DFT results

Calculations on the Mo adatom on B-precovered Mo(110) (23.2 B/nm²) (supercell area of 1.12 nm²) with rev-vdW-DF2 yield a q<sub>ads</sub> (Bader) of 0.77 e, an adsorption-induced work function change of -1.04 eV and a highest harmonic vibrational frequency of the adsorbate of 276 cm-1.
With r²SCAN+rVV10, we obtain for MgCp2 adsorbed on Ru(0001), with a full layer of H in fcc hollows (coverage 0.99 per nm², intact) an adsorbate net charge from Bader analysis of 0.06 e and a work function change upon adsorption of -0.42 eV.